With r2SCAN meta-GGA, we obtain for Sc3NiIn5 [P-62m, hexagonal] a mean Bader basin volume (Sc) of 13.2 Å³, a mean Bader basin volume (Ni) of 18.4 Å³ and a mean Bader basin volume (In) of 26.5 Å³.

Calculations on LaMnO3 (lanthanum manganese oxide) [P63/mmc, hexagonal] with r²SCAN+U yield a mean Bader basin volume (La) of 17.5 Å³, a mean Bader basin volume (Mn) of 10.5 Å³ and a mean Bader basin volume (O) of 14.5 Å³.

With r2SCAN meta-GGA, we obtain for CrV3Se6 [P-1, triclinic] a mean Bader basin volume (Cr) of 10.9 Å³, a mean Bader basin volume (V) of 10.5 Å³ and a mean Bader basin volume (Se) of 27.0 Å³.

With r²SCAN+rVV10, we obtain for C7H9BO3 [P21/c, monoclinic] a mean Bader basin volume (C) of 10.3 Å³, a mean Bader basin volume (H) of 5.0 Å³, a mean Bader basin volume (B) of 2.1 Å³ and a mean Bader basin volume (O) of 16.3 Å³.

Calculations on Ta3AsP6O24 [R3, rhombohedral] with r2SCAN meta-GGA yield a mean Bader basin volume (Ta) of 8.9 Å³, a mean Bader basin volume (As) of 11.0 Å³, a mean Bader basin volume (P) of 2.8 Å³ and a mean Bader basin volume (O) of 16.4 Å³.

Calculations on TlFePaO5 [P-1, triclinic] with r²SCAN+U yield a mean Bader basin volume (Tl) of 23.6 Å³, a mean Bader basin volume (Fe) of 9.9 Å³, a mean Bader basin volume (Pa) of 15.8 Å³ and a mean Bader basin volume (O) of 15.7 Å³.

Calculations on Y6BSe5 [C2/m, monoclinic] with r2SCAN meta-GGA yield a mean Bader basin volume (Y) of 16.0 Å³, a mean Bader basin volume (B) of 26.2 Å³ and a mean Bader basin volume (Se) of 31.8 Å³.

Calculations on Th4Si3S [I4/mmm, tetragonal] with r2SCAN meta-GGA yield a mean Bader basin volume (Th) of 24.3 Å³, a mean Bader basin volume (Si) of 30.2 Å³ and a mean Bader basin volume (S) of 26.3 Å³.